DFT results

r2SCAN meta-GGA predicts that a (010)-oriented surface of AgCuNiSn (No. 40) (13.4 Å slab) has a surface energy γ of 0.86 J/m2.
EAM (force field) gives the (110) surface of Pt5Ag (P4/mmm) (7.8 Å film) a surface energy γ of 2.02 J/m2.
PET-MAD-S 1.6 (machine-learned potential) predicts that a (112̄0)-oriented surface of Ba₄SSe₃ (No. 166) (11.5 Å slab) has a surface energy γ of 0.73 J/m2.
r²SCAN+rVV10 predicts that a (101̄0)-oriented surface of Sc₂Ni₃Zn (No. 194) (8.6 Å slab) has a surface energy γ of 2.10 J/m2.